crystal	symmetry	method	remark	energy of mixing ΔE_mix (reference states: CN and SiN, both in space group Pnnm) [meV/atom]
SiC3N4	Pm	PBEsol+D3	doubtful: it includes the strain energy of another functional's geometry	229.0
SiCN2	Pmn21	AM05	doubtful: it includes the strain energy of another functional's geometry	256.6